DFT results

compound & case & theory & remark & E_elec(products) − E_elec(reactants) [eV] & reaction free energy at 200 °C with each gas at 1 bar [eV] & reaction free energy at 300 °C with each gas at 1 bar [eV] & reaction free energy at 400 °C with each gas at 1 bar [eV] \\
\hline
reaction Cu(P(CH3)3)(acac)(g) + 3 Al(CH3)3(g) → CuAl2(s) + Al(acac)(CH3)2(g) + P(CH3)3(g) + 7 CH3(g) & acac: acetylacetonate & r2SCAN+rVV10//rev-vdW-DF2 & this method missed its lab check, putting depositions too far uphill & 8.38 & 4.80 & 4.18 & 3.57 \\
reaction 1/2 [ScBr3]2(g) + 4 SiH4(g) → ScSi(s) + 3 SiH3Br(g) + 7/2 H2(g) & - & r2SCAN+rVV10//rev-vdW-DF2 & this method missed its lab check, putting depositions too far uphill & 1.37 & 0.24 & 0.02 & -0.20 \\
reaction 8/3 CoAl(s) + Co(tmeda)Cl2(g) → 2 AlN(s) + 11/3 Co(s) + 2 C(s) + 1/3 [AlCl3]2(g) + 4 CH4(g) & tmeda: tetramethylethylenediamine & rev-vdW-DF2 & this method missed its lab check, putting depositions too far uphill & -6.90 & -9.40 & -9.83 & -10.26 \\
the reaction 0.6071 Mo5Si3(s) + SiH3N(CH3)2(g) → 1.036 MoSi2(s) + 1/4 Si3N4(s) + 2 MoC(s) + 9/2 H2(g) & - & optB88-vdW//rev-vdW-DF2 & not checked against measurements & -1.42 & -3.69 & -4.01 & -4.34 \\